Calculated properties

[PBEsol] bare (0001)-oriented β-Si3N4 surface, band of the antisymmetric deformation of CH3 bonded to Si (mixed with the umbrella of CH3 bonded to N; 5 modes per cell) at the reacting site after the step SiMe3(NMe2) → SiMe3* + NMe2*, slab model with a cell area of 1.5 nm² (remark: not checked against measurements; the product may have lower forms; rough, from few k-points): infrared intensity (per cell, summed over both in-plane directions) = 43 km/mol
[rev-vdW-DF2] α-cristobalite SiO2(101) with 4.9 single silanols per nm², band of the bend of OH bonded to Si (one mode per cell) at the reacting site after the step O-HfCl3* + H2O → O-HfCl2(OH)* + HCl (earlier: HfCl4 binds at O-H and loses Cl as HCl), 1.6 nm² cell (remark: not checked against measurements; the product may have lower forms): infrared intensity (per cell, field normal to the surface) = 69 km/mol
[PBEsol] otherwise H-covered Si(111), band of the bend of SiH bonded to three Si (2 modes per cell) at the reacting site after the step SiH2Cl2(g) → SiH2Cl* + Cl* (at two neighbouring top atoms (bare Si and bare Si)), 1.2 nm² cell (remark: not checked against measurements; the product may have lower forms): infrared intensity (per cell, field normal to the surface) = 0.0 km/mol
[r2SCAN+rVV10] hydroxylated monoclinic HfO2(-111), with 2.3 terminal OH and 2.3 bridging OH per nm², band of the Mo-O stretch of O bonded to Mo (the higher in wavenumber of 2 such; one mode per cell) at the reacting site after the step O-H* + MoOCl4 → O-MoOCl3* + HCl, 1.3 nm² cell (remark: not checked against measurements; other bonds also changed, which the equation doesn't show; the product may have lower forms): infrared intensity (per cell, field normal to the surface) = 82 km/mol
[r2SCAN+rVV10] Ru(0001) with hcp-site O at one-quarter-monolayer coverage in a (2×2) arrangement, band of the antisymmetric deformation of CH3 bonded to Si (mixed with the antisymmetric deformation of CH3 bonded to N; umbrella of CH3 bonded to N; 7 modes per cell) at the reacting site after the step SiMe3(NMe2) → SiMe3* + NMe2*, slab model with a cell area of 1.0 nm² (remark: not checked against measurements; the product may have lower forms): infrared intensity (per cell, field normal to the surface) = 6.2 km/mol
[PBEsol] amorphous InGaZnO4 with 6.9 OH per nm², band of the Ga-O stretch of OH bonded to Ga (one mode per cell) at the reacting site before the step O-H* + O-SiH2(NHtBu)* → (O)2SiH2* + tBuNH2 (earlier: SiH2(NHtBu)2 binds at O-H and loses NHtBu as tBuNH2), 1.2 nm² cell (remark: not checked against measurements; one small patch, and a learned potential made the glass): infrared intensity (per cell, field normal to the surface) = 11 km/mol
[rev-vdW-DF2] clean Rh(111) surface, band of the antisymmetric B-F stretch of F bonded to B (one mode per cell) at the reacting site before the step F* + BF2* → BF3 (earlier: BF3 dissociates at its bond to F), slab model with a cell area of 1.0 nm² (remark: not checked against measurements): infrared intensity (per cell, field normal to the surface) = 2.7 km/mol
[PBEsol] bare GaAs(110), band of the rock of CH3 bonded to Si (the highest in wavenumber of 3 such; 3 modes per cell) at the reacting site after the step SiMe3(NMe2) → SiMe3* + NMe2*, 1.4 nm² cell (remark: not checked against measurements; the product may have lower forms; rough, from few k-points): infrared intensity (per cell, summed over both in-plane directions) = 410 km/mol
[r2SCAN+rVV10] Ir(111) with 0.25 ML of O in fcc hollows, (2×2), band of the bend of CH bonded to two C and Pt (mixed with the bend of CH bonded to two C, Ir and Pt; the 2nd highest in wavenumber of 6 such; one mode per cell) at the reacting site after the step Pt(MeCp)Me3 → C9H15Pt* + H* (Pt(MeCp)Me3 dissociates at a C-H bond of the ring's methyl), slab model with a cell area of 1.0 nm² (remark: not checked against measurements; the product may have lower forms): infrared intensity (per cell, field normal to the surface) = 0.0 km/mol
[PBEsol] clean Al(111) surface, band of the antisymmetric Mo-O stretch of O bonded to Al and Mo (mixed with the Al-O stretch of O bonded to Al and Mo; one mode per cell) at the reacting site after the step MoO2Cl2 → MoO2Cl* + Cl*, slab model with a cell area of 1.1 nm² (remark: not checked against measurements; the product may have lower forms): infrared intensity (per cell, field normal to the surface) = 0.0 km/mol
[r2SCAN+rVV10] bare Mo(110), band of the symmetric Mo-Si stretch of SiH bonded to three Mo (one mode per cell) at the reacting site before the step Cl* + SiH3* → SiH3Cl (earlier: SiH3Cl dissociates at its bond to Cl), 1.1 nm² cell (remark: not checked against measurements): infrared intensity (per cell, field normal to the surface) = 1.9 km/mol
[r2SCAN+rVV10] clean W(110) surface, band of the C-H stretch of CH bonded to two C and W (the 2nd highest in wavenumber of 3 such; one mode per cell) at the reacting site after the step aniline → NHPh* + H* (aniline dissociates at a bond to H), slab model with a cell area of 1.1 nm² (remark: not checked against measurements; the product may have lower forms): infrared intensity (per cell, field normal to the surface) = 1.4 km/mol
[PBEsol] surface-hydroxylated α-Al2O3(0001) with bridge-bonded OH at an areal density of 15.3 nm⁻², band of the symmetric C-H stretch of CH3 bonded to Si (2 modes per cell) at the reacting site after the step O-H* + O-SiMe2(NMe2)* → (O)2SiMe2* + HNMe2 (earlier: SiMe2(NMe2)2 binds at O-H and loses NMe2 as HNMe2), slab model with a cell area of 1.4 nm² (remark: not checked against measurements; the product may have lower forms): infrared intensity (per cell, field normal to the surface) = 14 km/mol
[PBEsol] hydroxylated hexagonal La2O3(0001), with 10.0 OH per nm², band of the antisymmetric La-O stretch of O bonded to Hf and three La (mixed with the Hf-O stretch of OH bonded to Hf and two La; skeletal bend at La bonded to eight O; one mode per cell) at the reacting site before the step O-HfCl3* + H2O → O-HfCl2(OH)* + HCl (earlier: HfCl4 binds at O-H and loses Cl as HCl), 1.2 nm² cell (remark: not checked against measurements; one of several forms of this termination): infrared intensity (per cell, field normal to the surface) = 0.3 km/mol
[rev-vdW-DF2] bare bixbyite In2O3(111), band of the antisymmetric In-O stretch of O bonded to Hf and three In (mixed with the In-O stretch of O bonded to Hf and two In; one mode per cell) at the reacting site after the step HfCl4 → HfCl3* + Cl*, 1.8 nm² cell (remark: not checked against measurements; the product may have lower forms; less sure, as it couples to atoms that were held): infrared intensity (per cell, field normal to the surface) = 6.7 km/mol
[r2SCAN+rVV10] Si0.5Ge0.5(100)-(2×1), with one H on each dimer atom, band of the wag of CH2 bonded to C and N (3 modes per cell) at the reacting site after the step Si-H* + Hf(NEtMe)4 → Si-Hf(NEtMe)3* + HNEtMe, 1.2 nm² cell (remark: not checked against measurements; one random arrangement of the alloy; the product may have lower forms): infrared intensity (per cell, field normal to the surface) = 6.3 km/mol